{"compound": "ordered K0.5Na0.5NiF3", "space_group": "R32", "method": "r2SCAN+rVV10", "total magnetic moment per atom [μ_B/atom]": 0.00}
{"compound": "thallium chloride (TlCl3)", "space_group": "R-3c", "method": "r2SCAN", "total magnetic moment per atom [μ_B/atom]": 0.00}
{"compound": "Na3LuBr6", "space_group": "P21/c", "method": "r2SCAN+rVV10", "total magnetic moment per atom [μ_B/atom]": 0.00}
{"compound": "matlockite-type BaFI", "space_group": "P4/nmm", "method": "HSEsol", "total magnetic moment per atom [μ_B/atom]": 0.00}
{"compound": "rubidium iridium sulfide (RbIrS2)", "space_group": "R-3m", "method": "PBE", "total magnetic moment per atom [μ_B/atom]": 0.00}
{"compound": "silver bismuth selenide (AgBiSe2)", "space_group": "Fd-3m", "method": "r2SCAN", "total magnetic moment per atom [μ_B/atom]": 0.00}
{"compound": "Ca2Si", "space_group": "Fm-3m", "method": "HSE06+D3", "total magnetic moment per atom [μ_B/atom]": 0.00}
{"compound": "VMnBe4", "space_group": "F-43m", "method": "PBE", "total magnetic moment per atom [μ_B/atom]": 0.00}
{"compound": "Y3NiPd2Al3", "space_group": "P-62m", "method": "r2SCAN", "total magnetic moment per atom [μ_B/atom]": 0.00}
{"compound": "VPS3", "space_group": "C2/m", "method": "HSE06+D3", "total magnetic moment per atom [μ_B/atom]": 0.00}
{"compound": "Ga2Si9O20", "space_group": "I-4", "method": "r2SCAN", "total magnetic moment per atom [μ_B/atom]": 0.00}
{"compound": "Cl8NOSb", "space_group": "C2", "method": "r2SCAN+D4", "total magnetic moment per atom [μ_B/atom]": 0.00}
{"compound": "PtP4F12", "space_group": "I-43m", "method": "r2SCAN+D4", "total magnetic moment per atom [μ_B/atom]": 0.00}
{"compound": "BRe3Si2Ti3", "space_group": "P-62m", "method": "PBE", "total magnetic moment per atom [μ_B/atom]": 0.00}
{"compound": "Sc-Pd-In compound ScPdIn2", "space_group": "Cmcm", "method": "r2SCAN", "total magnetic moment per atom [μ_B/atom]": 0.00}
{"compound": "cesium copper bromide (Cs8Cu7Br16)", "space_group": "Immm", "method": "r2SCAN", "total magnetic moment per atom [μ_B/atom]": 0.00}